First-principles data

Q: What does PBEsol+DMFT give for Mg2Sc2MnS6 (C2/m)?
A: The largest persistent d-electron local moment in the paramagnet is 4.756 μB and the largest instantaneous d-shell magnetic moment is 4.782 μB.

Task: estimate the PBEsol+DMFT result for monoclinic Co4Ni (C2/m).
Answer: largest persistent d-electron local moment in the paramagnet 0.716 μB, largest instantaneous d-shell magnetic moment 1.599 μB and ratio of the quasiparticle effective mass to the band mass 2.109